- amorphous InGaZnO4 (cooled at 3 K/ps), O atom (bonded to 2 In, 1 Ga and 1 Zn at 1.88 to 2.32 Å), defect-free, quenched sample 5: HSE06 on r2SCAN geometries (remark: such values missed their lab check; a learned potential made the glass; the sign means little, as η is near 1) C_Q (e²qQ/h) of ¹⁷O -3.66 MHz
- In-Ga-Zn oxide (amorphous, 5:1:6 metal atomic ratio), O atom (bonded to 1 In, 1 Ga and 2 Zn; 2.84 Å from the defect) at interstitial H (charge -1; as H on metal; nearest metals Zn at 1.7 Å, Zn at 1.7 Å, Ga at 2.8 Å, Zn at 3.0 Å and In at 3.1 Å): HSE06 on r2SCAN geometries (remark: such values missed their lab check; a learned potential made the glass; usually not the lowest form at this charge) C_Q (e²qQ/h) of ¹⁷O 1.81 MHz
- amorphous ternary oxide containing indium and gallium in a mole ratio of 3 to 1, O atom (bonded to 2 In and 1 Ga; to 3 In without the defect; 3.22 Å from the defect) at an O vacancy holding one H (charge -1; as H on metal; the missing O was bonded to 3 In and 1 Ga; nearest metals In at 2.0 Å, Ga at 2.1 Å, In at 2.5 Å, In at 3.3 Å and In at 3.6 Å): LAK on r2SCAN geometries (remark: such values missed their lab check; a learned potential made the glass; it may ionize in a larger cell; metals trap two of the electrons, and in HSE06 such forms are almost never as stable as charge +1; includes a lasting rearrangement of the glass) C_Q (e²qQ/h) of ¹⁷O 4.11 MHz
- In-Ga-Zn oxide (amorphous, 2:1:1 metal atomic ratio), O atom (bonded to 4 In; 3.54 Å from the defect) at an O vacancy holding one H (charge -1; as H on metal; the missing O was bonded to 1 In and 2 Ga; nearest metals Ga at 1.8 Å, In at 2.1 Å, Ga at 2.7 Å, In at 3.2 Å and Zn at 3.3 Å): LAK on r2SCAN geometries (remark: such values missed their lab check; a learned potential made the glass; it may ionize in a larger cell; metals trap two of the electrons, and in HSE06 such forms are almost never as stable as charge +1; includes a lasting rearrangement of the glass) C_Q (e²qQ/h) of ¹⁷O -2.29 MHz
- In-Ga-Zn oxide (amorphous, 2:1:2 metal atomic ratio), O atom (bonded to 3 In and 1 Zn; 3.91 Å from the defect) at interstitial H (charge +1; as a hydroxyl; nearest metals In at 2.5 Å, Ga at 2.7 Å, In at 2.7 Å, In at 2.9 Å and Ga at 2.9 Å): LAK on r2SCAN geometries (remark: such values missed their lab check; a learned potential made the glass) C_Q (e²qQ/h) of ¹⁷O 3.47 MHz
- amorphous In-Zn oxide (In:Zn = 1:3), O atom (bonded to 2 In and 1 Zn; 2.56 Å from the defect) at interstitial H (charge +1; as a hydroxyl; nearest metals Zn at 2.3 Å, In at 2.5 Å, Zn at 2.7 Å, Zn at 2.7 Å and Zn at 2.8 Å): HSE06 on r2SCAN geometries (remark: such values missed their lab check; a learned potential made the glass; includes a lasting rearrangement of the glass) C_Q (e²qQ/h) of ¹⁷O 4.10 MHz
- In-Ga-Zn oxide (amorphous, 4:2:3 metal atomic ratio), O atom (bonded to 2 Ga and 1 Zn at 1.80 to 1.98 Å), non-defective cell, melt-quench realization 3: HSE06 on r2SCAN geometries (remark: such values missed their lab check; a learned potential made the glass) C_Q (e²qQ/h) of ¹⁷O 5.59 MHz
- In-Ga-Zn oxide (amorphous, 4:1:1 metal atomic ratio), O atom (neighbours Ga at 1.93 Å (which has 5 O), In at 2.12 Å (6 O), In at 2.27 Å (6 O), In at 2.58 Å (6 O); 2.44 Å from the defect) at interstitial H (charge -1; as H on metal; nearest metals In at 1.9 Å, In at 2.2 Å, In at 2.5 Å, In at 2.6 Å and Zn at 3.2 Å): LAK on r2SCAN geometries (remark: such values missed their lab check; a learned potential made the glass; usually not the lowest form at this charge; includes a lasting rearrangement of the glass) C_Q (e²qQ/h) of ¹⁷O -2.23 MHz, ηQ 0.43